{"formula": "Ag5AuCd4", "sg": "P-1", "xc": "DFT-r2SCAN", "volume per atom [A^3/atom]": 18}